Calculated properties

rhombohedral ordered MgSe0.75S0.25 in R3m, No. 160 by G0W0 with spin-orbit coupling => calculated bandgap 4.57 eV
rhombohedral V3Ru4Si in R-3m, No. 166, (02-21) surface by r2SCAN => surface formation energy 2.70 J/m²